Simulation summary

With DFT-PBEsol, we obtain for Pb3FeNb2O9 in P-3m1 a formation energy of -1.88 eV/atom.

With OFR2, we obtain for Zn3Rh2MgSi2 in P3m1, trigonal (remark: doubtful: it includes the strain energy of another functional's geometry) a formation energy of -0.45 eV/atom.

Calculations on Co6NbTi in Fm-3m, cubic with PET-OMat-S (machine-learned potential) yield a formation energy of -0.21 eV/atom.

With r2SCAN+rVV10, we obtain for Nb2PbO2F8 in P-1, triclinic a formation energy of -3.13 eV/atom.